formula, space group, case, theory, remark, surface formation energy [J/m²]
ordered KCl0.5Br0.5 (110) surface, "P4/mmm, tetragonal", 13.1 Å film, PET-OMat-S (machine-learned potential), -, 0.10
intermetallic PtAl (110) surface, "P4/mmm, tetragonal", 4.5 Å film, MACE-MPA-0 (machine-learned potential), -, 0.97
titanium molybdenum silicide TiMoSi2, "P2_1/m, monoclinic", "(010) surface, 8.0 Å film", PBEsol, -, 2.34
Ti2CN, P4/mmm, "(110) surface, 4.2 Å film", PET-MAD-S 1.6 (machine-learned potential), -, 1.80
ordered PtGe0.5Si0.5 (010) surface, "Pmc2_1, orthorhombic", 17.9 Å film, LDA, -, 2.06
indium aluminum antimonide InAl2Sb3, "P3m1, trigonal", "(11-20) surface, 4.4 Å film", PBE, doubtful: it includes the strain energy of another functional's geometry, 0.37
lead silicide PbSi9, "R3m, rhombohedral", "(11-20) surface, 5.9 Å film", PBE, -, 0.96
zirconium tantalum carbide ZrTaC2, "R-3m, rhombohedral", "(11-20) surface, 4.8 Å film", MACE-MPA-0 (machine-learned potential), -, 3.15
ordered Ta0.5Nb0.5C (11-20) surface, "R-3m, rhombohedral", 7.8 Å film, LDA, -, 3.79
AuBe, P213, "(001) surface, 4.7 Å film", PBEsol, -, 1.24
ordered Zr0.5Ti0.5C (010) surface, "Pmmn, orthorhombic", 6.8 Å film, r2SCAN, doubtful: it includes the strain energy of another functional's geometry, 1.62
Cu2Zn, C2/m, "(100) surface, 11.8 Å film", LDA, doubtful: it includes the strain energy of another functional's geometry, 1.73